[r2SCAN meta-GGA] m-hafnium oxide, hydrogen-lanthanum pair (H_i–La_Hf), charge +1, C1 symmetry, atom: the defect's H, with 1 O, 1 Hf and 1 La as neighbours: H...O separation to the closest acceptor toward which the O-H bond is directed = 1.84 Å, O···O distance to the nearest acceptor that the O–H bond points toward = 2.51 Å, donor–hydrogen–acceptor angle for O–H and the nearest acceptor it faces (O) = 123 degrees